First-principles data

formula, functional, remark, Mo-C distance in the transition state (breaking bond) [Å], C-H distance in the transition state (forming bond) [Å], magnitude of the transition state's imaginary frequency (rigid slab) [cm-1], net Bader charge on the adsorbate in the transition state [e], zero-point correction to the forward barrier [eV]
MoO₂(C₂H₅)Br* + H* -> MoO₂Br* + C₂H₆* on Mo (110), rev-vdW-DF2, "the saddle is only one stage's, and another may be higher; DFT didn't follow the whole path", 2.62, 1.39, 881, -2.25, -0.01